Calculated properties

Formula & Symmetry & System & Method & Remark & Result \\
\hline
ErAgW2O8 & C2/m & neutral O vacancy (site 1 of 5), 24-atom cell & PBEsol & - & net spin magnetic moment per cell 6 μB; largest atomic spin magnetic moment 2.792 μB \\
hexagonal GdCuGe & No. 194 & - & N12 & - & density of states N(E) averaged over approximately EF ± 0.4 eV 2.094 states/eV per atom; degree of spin polarisation around EF -83.11 %; largest atomic spin magnetic moment 6.694 μB \\
SrMg2Rh2 & I4/mmm & - & r2SCAN & - & density of states N(E) averaged over approximately EF ± 0.4 eV 0.479 states/eV per atom \\
LaCrP2O8 & P-3 & - & r2SCAN & - & largest atomic spin magnetic moment 2.555 μB \\
spinel cadmium indium selenide & - & neutral cadmium vacancy (V(Cd)), 28 atoms per supercell & PBEsol & - & density of states N(E) averaged over approximately EF ± 0.4 eV 0.653 states/eV per atom \\
hexagonal ScZr2Zn6 & No. 191 & - & PBEsol & - & C33 130.1 GPa; C44 67.79 GPa; Hill-averaged Poisson ratio 0.247; aggregate compressional wave velocity VP 5.281 km/s; polycrystalline transverse sound velocity 3.062 km/s; Debye characteristic temperature from elastic data 396.4 K \\
(11-20) rhombohedral TiTa2Ru4Al surface & No. 166 & slab thickness = 10.9 Å & PBEsol & - & E_surf 2.68 J/m² \\
SmNi2Ge2 & I4/mmm & (100) surface, 4.1 Å film & r2SCAN & doubtful: it includes the strain energy of another functional's geometry & E_surf 1.30 J/m² \\
(110) orthorhombic cadmium diarsenide surface & No. 33 & slab thickness = 9.9 Å & PBEsol+D3(BJ) & - & E_vac − E_CBM 3.67 eV \\
rhombohedral ordered Ba0.8Sr0.2Te & No. 166 & neutral strontium-on-barium antisite (Sr(Ba)) (site 2 of 2), 30 atoms per supercell & PBEsol+D3(BJ) & - & computed widest DOS gap near the Fermi level EF 2.092 eV; computed gap between the highest occupied and lowest unoccupied levels 2.092 eV \\
cubic SiN2 & No. 205 & antimony dopant on a silicon site (Sb(Si)), 1 in every 8 substituted & r2SCAN+D4 & - & net spin magnetic moment per cell 0.999 μB; largest atomic spin magnetic moment 0.238 μB \\
titanium(IV) selenide & - & arsenic dopant on a selenium site (As(Se)) in a sheet, 1 in every 24 substituted & r2SCAN & - & unit-cell parameter a 3.550 angstrom; z_max − z_min of the atomic positions 3.083 angstrom; average distance from the dopant site to its 3 nearest neighbors 2.523 angstrom; per-atom area change ΔA/A0 -0.254 % \\
(110) tetragonal Ti2NbZn3 surface & No. 123 & slab thickness = 7.9 Å & HSE06 & - & density of states N(E) averaged over approximately EF ± 0.2 eV 0.833 states/eV per atom \\
(110) orthorhombic AgSnInSe3 surface & No. 63 & slab thickness = 11.3 Å & HISS & - & computed minimum direct band gap 1.529 eV \\
hexagonal TaCu2 & No. 191 & - & r2SCAN+SOC & - & density of states N(E) averaged over approximately EF ± 0.4 eV 0.321 states/eV per atom \\
trigonal HgSbP & No. 156 & germanium dopant on an antimony site (Ge(Sb)), 1 in every 9 substituted & HSE06 & - & density of states N(E) averaged over approximately EF ± 0.4 eV 0.261 states/eV per atom \\